With optB86b-vdW on r2SCAN geometries, we obtain for Ga impurity in cubic W (space group Pm-3n, cubic) (remark: the same calculation in r2SCAN missed its lab check on differences between solutes) a Q_vac (equilibrium, from the most stable site) of 6.12 eV.